First-principles data

compound  symmetry  method  ΔE<sub>f</sub> [eV atom⁻¹]
Zr<sub>6</sub>IrCu<sub>5</sub>  Cmmm, No. 65  r2SCAN  -0.27